First-principles data

AgGaSiS4 (I-4) by DFT (r2SCAN) -> formation energy per atom -0.69 eV/atom
(112)-oriented double perovskite Ca3WO6 surface by r2SCAN+U -> γ_surf 1.19 J/m2